Crystal	System	Theory	Remark	(+1/0) charge transition level above the VBM of amorphous In2O3 [eV]
an O vacancy near the interface of amorphous HfO2 on amorphous In2O3	5.4 Å into the amorphous HfO2 from interface 1	r²SCAN	one site in one model; one charge is only metastable; the same calculation in HSE06 missed its lab check	2.28